When sellaite (MgF2) (-3.6% biaxial (001) strain at constant perpendicular cell length) is calculated with GGA-PBEsol, the mean NN distance is 1.914 Å, the minimum distance from Mg to its nearest neighbors is 1.914 Å and the longest Mg–X distance (X = first-shell neighbor) is 1.967 Å.

When NbTi3C4 (R-3m, no. 166) (+2% biaxial (0001) strain at constant perpendicular cell length) is calculated with LDA, the mean NN distance is 2.177 Å, the minimum distance from Ti to its nearest neighbors is 2.164 Å and the longest Ti–X distance (X = first-shell neighbor) is 2.189 Å.

When a 2D sheet of TiVS4 (lattice parameters set to HfVS4 values) is calculated with GGA-PBE, the mean NN distance is 2.417 Å, the separation of the outermost nuclei along the surface normal is 2.783 Å and the mean Ti-site bond distance (CN = 6) is 2.448 Å.

We ran GGA-PBE on a 2D sheet of BiAsS3 and found that its mean NN distance is 2.438 Å, its separation of the outermost nuclei along the surface normal is 6.580 Å, its lattice parameter along the a axis is 3.752 Å, its unit-cell edge length b is 14.07 Å and its mean As-site bond distance (CN = 3) is 2.377 Å.

When InGaAl4As6 (P3m1) (on the lattice of InGaAl4P6) is calculated with GGA-PBEsol, the mean NN distance is 2.377 Å and the mean As-site bond distance (CN = 4) is 2.396 Å.

When CaSnCl4 (P4/nmm) (on the lattice of CaGeCl4) is calculated with rev-vdW-DF2, the mean NN distance is 2.735 Å and the mean Sn-site bond distance (CN = 5) is 2.686 Å.

We ran GGA-PBEsol on InNbO4 (Cmmm, no. 65) (lattice parameters set to BiNbO4 values) and found that its mean NN distance is 2.078 Å and its mean In-site bond distance (CN = 6) is 2.277 Å.

When ordered Mg0.25Hg0.75S0.75Se0.25 (Pm, no. 6) (+2% biaxial (001) strain at constant perpendicular cell length) is calculated with GGA-PBE, the mean NN distance is 2.590 Å, the minimum distance from Hg to its nearest neighbors is 2.609 Å and the longest Hg–X distance (X = first-shell neighbor) is 2.709 Å.

We ran r²SCAN on a 2D sheet of Sn3Se5Te (lattice parameters set to Mo3Se5Te values) and found that its mean NN distance is 2.615 Å, its separation of the outermost nuclei along the surface normal is 7.310 Å and its mean Sn-site bond distance (CN = 6) is 2.942 Å.

When ordered GeS0.375Se0.5Te0.125 (Pm, no. 6) (+3% shear, axes [001] and [010]) is calculated with rev-vdW-DF2, the mean NN distance is 2.532 Å, the minimum distance from Ge to its nearest neighbors is 2.437 Å and the longest Ge–X distance (X = first-shell neighbor) is 2.809 Å.

When SnZnS2 (Pm, no. 6) (-4.5% biaxial (010) strain at constant perpendicular cell length) is calculated with rev-vdW-DF2, the mean NN distance is 2.364 Å, the minimum distance from S to its nearest neighbors is 2.277 Å and the longest S–X distance (X = first-shell neighbor) is 2.289 Å.

We ran GGA-PBEsol on CoNb3S6 (P6322) (+3% biaxial strain in the (0001) plane, other dimensions held) and found that its mean NN distance is 2.368 Å, its minimum distance from S to its nearest neighbors is 2.319 Å and its longest S–X distance (X = first-shell neighbor) is 2.494 Å.

We ran GGA-PBE on Lu2CoZrO6 (Fm-3m, no. 225) (remark: doubtful) and found that its mean NN distance is 2.078 Å, its lattice parameter along the a axis is 7.829 Å and its mean Lu-site bond distance (CN = 12) is 2.769 Å.

We ran r²SCAN on TiC (Fm-3m) (on the lattice of VC) and found that its mean NN distance is 2.074 Å and its mean Ti-site bond distance (CN = 6) is 2.074 Å.

When Ga2AlAs2Sb (I-4m2, no. 119) (+1% biaxial (001) strain at constant perpendicular cell length) is calculated with GGA-PBE, the mean NN distance is 2.553 Å, the minimum distance from Al to its nearest neighbors is 2.524 Å and the longest Al–X distance (X = first-shell neighbor) is 2.524 Å.

When ordered Ga0.75Al0.25P0.75As0.25 (Amm2, no. 38) (ε = +2.4% along [100], all other strain components zero) is calculated with GGA-PBE, the mean NN distance is 2.404 Å, the minimum distance from P to its nearest neighbors is 2.383 Å and the longest P–X distance (X = first-shell neighbor) is 2.439 Å.

When WV2ReS8 (P-6m2, no. 187) (+1.5% shear, axes [1-100] and [0001]) is calculated with PBE+D3(BJ), the mean NN distance is 2.368 Å, the minimum distance from W to its nearest neighbors is 2.405 Å and the longest W–X distance (X = first-shell neighbor) is 2.407 Å.

When Ti3Nb3SnSb (R3, no. 146) (lattice parameters set to Zr3Nb3SnSb values) is calculated with GGA-PBEsol, the mean NN distance is 2.766 Å and the mean Ti-site bond distance (CN = 14) is 3.149 Å.

When Sn2PbSi (P3m1, no. 156) (lattice parameters set to Sn2GeSi values) is calculated with GGA-PBEsol, the mean NN distance is 2.554 Å and the mean Pb-site bond distance (CN = 4) is 2.669 Å.

We ran GGA-PBEsol on a 2D sheet of MnCrO4 (lattice parameters set to FeCrO4 values) and found that its mean NN distance is 1.890 Å, its separation of the outermost nuclei along the surface normal is 1.925 Å and its mean Mn-site bond distance (CN = 6) is 1.890 Å.

When Pd3As (I-4) (+2% biaxial strain in the (001) plane, other dimensions held) is calculated with r²SCAN, the mean NN distance is 2.521 Å, the minimum distance from As to its nearest neighbors is 2.500 Å and the longest As–X distance (X = first-shell neighbor) is 2.763 Å.

We ran GGA-PBE on L10 NiPd (+3.6% shear, axes [100] and [001]) and found that its mean NN distance is 2.598 Å, its minimum distance from Pd to its nearest neighbors is 2.598 Å and its longest Pd–X distance (X = first-shell neighbor) is 2.709 Å.

We ran PBE+D3(BJ) on ordered WS0.5Se1.5 (Pmn21, no. 31) (-2.25% biaxial (001) strain at constant perpendicular cell length) and found that its mean NN distance is 2.458 Å, its minimum distance from W to its nearest neighbors is 2.393 Å and its longest W–X distance (X = first-shell neighbor) is 2.526 Å.

When RbZrBr3 (P63/mmc, no. 194) (+1.5% shear, axes [1-100] and [11-20]) is calculated with GGA-PBEsol, the mean NN distance is 2.922 Å, the minimum distance from Br to its nearest neighbors is 2.761 Å and the longest Br–X distance (X = first-shell neighbor) is 2.769 Å.

We ran GGA-PBEsol on BaTiO3 (P63/mmc, no. 194) (lattice parameters set to BaMnO3 values) and found that its mean NN distance is 2.120 Å and its mean Ti-site bond distance (CN = 6) is 1.942 Å.

When Hf2Zr2C3N (R3m, no. 160) (ε = +1.5% along [0001], all other strain components zero) is calculated with GGA-PBE, the mean NN distance is 2.307 Å, the minimum distance from Zr to its nearest neighbors is 2.294 Å and the longest Zr–X distance (X = first-shell neighbor) is 2.384 Å.

We ran GGA-PBE on KBiHf2O6 (Amm2, no. 38) (+2.4% biaxial (001) strain at constant perpendicular cell length) and found that its mean NN distance is 2.166 Å, its minimum distance from Bi to its nearest neighbors is 2.158 Å and its longest Bi–X distance (X = first-shell neighbor) is 2.493 Å.

We ran rev-vdW-DF2 on Cr4OS3Cl4 (Pmm2, no. 25) (lattice parameters set to Cr4OS3Br4 values) and found that its mean NN distance is 2.310 Å and its mean Cl-site bond distance (CN = 2) is 2.376 Å.

When BiSb5Te9 (Cm, no. 8) (+2.4% biaxial (001) strain at constant perpendicular cell length) is calculated with PBE+D3(BJ), the mean NN distance is 3.065 Å, the minimum distance from Te to its nearest neighbors is 3.017 Å and the longest Te–X distance (X = first-shell neighbor) is 3.241 Å.

When ordered Si0.375Ge0.625 (Pmm2, no. 25) (+1.5% biaxial (100) strain at constant perpendicular cell length) is calculated with r²SCAN, the mean NN distance is 2.419 Å, the minimum distance from Ge to its nearest neighbors is 2.422 Å and the longest Ge–X distance (X = first-shell neighbor) is 2.476 Å.

We ran GGA-PBE on a sheet of MoSTe (+1% biaxial strain in its plane) and found that its mean NN distance is 2.540 Å, its separation of the outermost nuclei along the surface normal is 3.353 Å, its minimum distance from Mo to its nearest neighbors is 2.447 Å and its longest Mo–X distance (X = first-shell neighbor) is 2.726 Å.

We ran GGA-PBEsol on TiGe2O6 (C222, no. 21) (lattice parameters set to SnGe2O6 values) and found that its mean NN distance is 1.760 Å and its mean Ti-site bond distance (CN = 4) is 1.812 Å.